Simulation summary

dissociation of adsorbed SiH2I2 into adsorbed SiH2I and I on O-covered, Si-terminated tetragonal WSi2(112) (12.9 O nm⁻²), 1.24 nm² surface supercell by optB88-vdW//rev-vdW-DF2 (remark: not checked against measurements; the surface itself rearranges; it may split as it lands; may include a further rebuilding of the surface) => reaction energy with each species adsorbed separately -0.23 eV